DFT results

With LDA, we obtain for 3R-MoS<sub>2</sub> (No. 160) a calculated bandgap energy of 0.69 eV.